Calculated properties

compound & symmetry & system & method & remark & isotropic ⁵³Cr hyperfine coupling a [MHz] & axial ⁵³Cr hyperfine coupling b (A∥ = a + 2b) [MHz] \\
\hline
alpha-Al₂O₃ & R-3c, No. 167 & point defect Cr_{Al}, charge +1, spin 1, about C1 symmetry, nucleus: Cr with 6 O at 1.84 to 1.96 Å, part of the defect and with the most spin & HSE06 & transition-metal guests' couplings missed their lab check; the orbital term is left out, and may be large & 28.4 & 10.1 \\